Computed values

With PBEsol, we obtain for Al3Hg2Sc6Zn in Cmmm, #65 a volume of 19 Å³/atom. With vdW-DF2, we obtain for CdZn3SiO6 in R3m a volume of 13 Å³/atom. Calculations on RbAg2CuS2 in I4/mmm with optB88-vdW yield a volume of 25 Å³/atom. Calculations on Ag5Ir in Cmmm, #65 with HSE06 yield a volume of 17 Å³/atom.